| formula | case | method | remark | reaction energy with the products still adsorbed, referenced to the separated reactants [eV] | E(separated products) − E(separated reactants) [eV] | energy required to desorb the gaseous product [eV] |
|---|---|---|---|---|---|---|
| bare (110) face of molybdenum | reaction C6H9* + H2 → hexyne + H* at a full inhibitor layer of 3-hexyne (bound by hexyne → C6H9* + ½ H2; 3.3 per nm²), simulation cell cross-section 1.54 nm² | optB88-vdW//r2SCAN+rVV10 | r2SCAN+rVV10 missed its lab check on layers' densities and losses; the reference surface relaxed to a lower form | -1.00 | 1.59 | 2.59 |